Computed values

ωB97X-D3(BJ) predicts that gaseous SeCl(NEt2)⁻ (doublet, in loosely held pieces, anion of: chloro(diethylamido)selenium) has a zero-point energy of 3.826 eV.
ωB97X-D3(BJ) gives gaseous MoCl5(thf)⁺ (singlet, cation of: pentachloro(tetrahydrofuran)molybdenum) a zero-point energy of 3.488 eV.
ωB97X-D3(BJ) gives gaseous NiMe2(tmeda)⁺ (doublet, cation of: dimethyl(tetramethylethylenediamine)nickel) a zero-point energy of 8.241 eV.
ωB97X-D3(BJ) gives gaseous Sc(NH2)(OEt)2⁻ (doublet, anion of: amidodiethoxoscandium) a zero-point energy of 4.421 eV.
ωB97X-D3(BJ) gives gaseous Ti(OMe)4(NHMe2)⁻ (doublet, anion of: (dimethylamine)tetramethoxotitanium) a zero-point energy of 7.060 eV.
ωB97X-D3(BJ) gives gaseous MnCp(CO)(CNMe)⁻ (doublet, anion of: carbonyl(cyclopentadienyl)(methyl isocyanide)manganese) a zero-point energy of 3.789 eV.
ωB97X-D3(BJ) predicts that gaseous BPhCl2 (name: dichloro(phenyl)borane) has a zero-point energy of 2.695 eV.
ωB97X-D3(BJ) gives gaseous Cu(acac)(thf)⁺ (doublet, cation of: (acetylacetonato)(tetrahydrofuran)copper) a zero-point energy of 6.371 eV.